Computed values

compound & system & functional & remark & result \\
\hline
fluorinated anatase TiO2(101), with 5.2 terminal F and 5.2 bridging F per nm² & Cl atom (in Cl2MoO2; bonded to Mo; one of 2 alike) of reacted MoO2Cl2 (turned into Cl2FMoO2 (with F from the slab, on F and Ti)), coverage = 0.86/nm2 & r2SCAN ΔSCF on r2SCAN+rVV10 geometries & not checked against measurements; other products may be lower & Cl 2p3/2 XPS chemical shift referenced to the Cl atom bonded to Mo in the free MoO2Cl2 molecule -1.09 eV; ΔBE_initial(Cl 2p3/2) vs. Cl bonded to Mo in MoO2Cl2(g) 0.56 eV; final-state component ΔE_final of the Cl 2p3/2 shift from Cl bonded to Mo in MoO2Cl2 gas -1.65 eV \\
amorphous HfO2 bearing 6.7 fluorine atoms per square nanometer & Cl atom (in Cl3Si; bonded to Si; one of 3 alike) of reacted SiCl4 (split into Cl3Si (on O) and Cl (on Hf)), coverage = 0.84/nm2 & r2SCAN ΔSCF on r2SCAN+rVV10 geometries & not checked against measurements; one small patch, and a learned potential made the glass; the surface is metastable, as it has a lower form; other products may be lower & Cl 2p3/2 XPS chemical shift referenced to the Cl atom bonded to Si in the free SiCl4 molecule -1.07 eV; ΔBE_initial(Cl 2p3/2) vs. Cl bonded to Si in SiCl4(g) 0.01 eV; final-state component ΔE_final of the Cl 2p3/2 shift from Cl bonded to Si in SiCl4 gas -1.08 eV \\
bare monoclinic-phase ZrO2 (-111) substrate & Cl atom (in Cl3Ti; bonded to Ti) of the adsorbed product of the step TiCl3* → TiCl2* + Cl* (earlier: TiCl4 dissociates at its bond to Cl), coverage = 0.75/nm2 & r2SCAN ΔSCF on r2SCAN+rVV10 geometries & not checked against measurements; the product may have lower forms & Cl 2p3/2 XPS chemical shift referenced to the Cl atom bonded to Ti in the free TiCl4 molecule -2.25 eV; ΔBE_initial(Cl 2p3/2) vs. Cl bonded to Ti in TiCl4(g) -1.17 eV; final-state component ΔE_final of the Cl 2p3/2 shift from Cl bonded to Ti in TiCl4 gas -1.08 eV \\
bare Si(100), with buckled dimers (p(2×2)) & Cl atom (bonded to Ta, and to Si of the surface; one of 2 alike) of intact adsorbed TaCl5, coverage 0.85 per nm² & r2SCAN ΔSCF on r2SCAN+rVV10 geometries & not checked against measurements; partly dissociated, with a bond stretched by over 18%; at best metastable, as a reacted form is lower & Cl 2p3/2 binding energy shift with respect to the mean Cl bonded to Ta in the free TaCl5 molecule (5 atoms) -1.51 eV; initial-state contribution to the Cl 2p3/2 core-level shift relative to Cl bonded to Ta in gaseous TaCl5, a mean over 5 such atoms 0.45 eV; final-state relaxation contribution to the Cl 2p3/2 core-level binding-energy shift vs. gaseous TaCl5 (Cl bonded to Ta, mean over 5 such atoms) -1.96 eV \\
bare In0.5Ga0.5As(110) & Cl atom (bonded to Cl) of intact adsorbed Cl2, coverage 0.69 per nm² & r2SCAN ΔSCF on r2SCAN+rVV10 geometries & not checked against measurements; the alloy is an ordered stand-in; at best metastable, as a reacted form is lower; less sure, as electrons probably drifted into a level that the hole pulls down & Cl 2p3/2 core-level shift with respect to Cl bound to another Cl in gaseous Cl2 -6.61 eV; ΔBE_final-state(Cl 2p3/2) relative to Cl bonded to Cl in Cl2(g) -4.10 eV \\
bare Ge(100), with buckled dimers (p(2×2)) & Cl atom (bonded to Ti; one of 3 alike) of intact adsorbed TiCl4, coverage 0.78 per nm² & PBEsol ΔSCF on r2SCAN+rVV10 geometries & not checked against measurements & Cl 2p3/2 XPS chemical shift referenced to the Cl atom bonded to Ti in the free TiCl4 molecule -2.94 eV \\
0.5 ML O(3-fold hollow)/W(110)-(2×1) & Cl atom (in ClMoO2; bonded to Mo) of reacted MoO2Cl2 (split into ClMoO2 (on W) and Cl (on W)), coverage = 0.88/nm2 & PBEsol ΔSCF on r2SCAN+rVV10 geometries & not checked against measurements; other products may be lower & Cl 2p3/2 binding energy shift relative to Cl bonded to Mo in gas-phase MoO2Cl2 (work function of the adsorbate-free surface added) -2.96 eV \\
α-cristobalite SiO2(101) surface with 4.9 single silanol groups per nm² & Cl atom (in CH3Cl3W; bonded to W; accepting an H bond from O; one of 3 alike) of the adsorbed product of the step O-WCl4* + AlMe3 → O-WMeCl3* + AlMe2Cl (earlier: WCl5 binds at O-H and loses Cl as HCl), coverage = 0.61/nm2 & PBEsol ΔSCF on r2SCAN+rVV10 geometries & not checked against measurements; the product may have lower forms & Cl 2p3/2 XPS chemical shift referenced to the Cl atom bonded to H in the free HCl molecule -2.93 eV \\
pristine (1-102) facet of α-phase Al2O3 & Cl atom (bonded to Al of the surface; accepting an H bond from O) of reacted HCl (split into Cl (on Al) and H (on O)), coverage = 0.82/nm2 & HSE06 ΔSCF on r2SCAN+rVV10 geometries & not checked against measurements; other products may be lower & Cl 2p3/2 XPS chemical shift referenced to the Cl atom bonded to H in the free HCl molecule -3.83 eV \\
NH2/H-terminated AlN(10-10) (one NH2 on each top-layer Al, one H on each top-layer N) & Cl atom (bonded to B) of intact adsorbed BCl3, coverage = 1.08/nm2 & r2SCAN ΔSCF on r2SCAN+rVV10 geometries & not checked against measurements & Cl 2p3/2 XPS chemical shift referenced to the Cl atom bonded to B in the free BCl3 molecule -3.62 eV; ΔBE_initial(Cl 2p3/2) vs. Cl bonded to B in BCl3(g) -2.48 eV; final-state component ΔE_final of the Cl 2p3/2 shift from Cl bonded to B in BCl3 gas -1.14 eV \\
distorted cubic TaN(100) without adsorbates & Cl atom (bonded to Ta of the surface; one of 3 alike) of reacted PCl3 (split into P (on N and Ta) and 3 × Cl (on Ta)), coverage = 0.65/nm2 & r2SCAN ΔSCF on r2SCAN+rVV10 geometries & not checked against measurements; the thin slab distorts; the surface is metastable, as it has a lower form; the slab is probably too thin, so it may be 0.4 eV off; other products may be lower & Cl 2p3/2 binding energy shift relative to Cl bonded to P in gas-phase PCl3 (work function of the adsorbate-free surface added) -4.93 eV; Cl 2p3/2 BE shift, initial-state part (adsorbate-free surface WF added, reference: Cl bonded to P in gas-phase PCl3) -2.63 eV; electronic relaxation part of the work-function-corrected chlorine 2p3/2 XPS shift vs. Cl attached to P in PCl3 vapour (Φ of the adsorbate-free surface added) -2.30 eV \\
wurtzite ZnO(10-10) face after fluorination to 11.9 F atoms per nm² & Cl atom (in Cl3Zr; bonded to Zr, and to 2 Zn of the surface) of reacted ZrCl4 (split into Cl3F2Zr (with F2 from the slab, on O and Zn) and Cl (on Zn)), coverage = 0.75/nm2 & PBEsol ΔSCF on r2SCAN+rVV10 geometries & not checked against measurements; the surface is metastable, as it has a lower form; other products may be lower & Cl 2p3/2 XPS chemical shift referenced to the Cl atom bonded to Zr in the free ZrCl4 molecule -0.27 eV \\
bare β-Si3N4 (0001) surface & Cl atom (bonded to Si of the surface) of the adsorbed product of the step SiCl3* → SiCl2* + Cl* (earlier: Si2Cl6 dissociates at its bond to SiCl3; SiCl3 = trichlorosilyl), coverage = 0.67/nm2 & r2SCAN ΔSCF on r2SCAN+rVV10 geometries & not checked against measurements; the surface is metastable, as it has a lower form; the product may have lower forms & Cl 2p3/2 XPS chemical shift referenced to the Cl atom bonded to Si in the free Si2Cl6 molecule -2.10 eV; ΔBE_initial(Cl 2p3/2) vs. Cl bonded to Si in Si2Cl6(g) -1.09 eV; final-state component ΔE_final of the Cl 2p3/2 shift from Cl bonded to Si in Si2Cl6 gas -1.01 eV \\
bare GaAs(110) surface & Cl atom (bonded to Cl) of intact adsorbed Cl2, coverage = 0.74/nm2 & PBEsol ΔSCF on r2SCAN+rVV10 geometries & not checked against measurements; at best metastable, as a reacted form is lower; less sure, as electrons probably drifted into a level that the hole pulls down & Cl 2p3/2 core-level shift with respect to Cl bound to another Cl in gaseous Cl2 -6.29 eV \\